First-principles data

GGA-PBE predicts that NbW3S4Se4 [P3m1] has a DOS near E_F (about ±0.4 eV) of 0.199 states/eV per atom.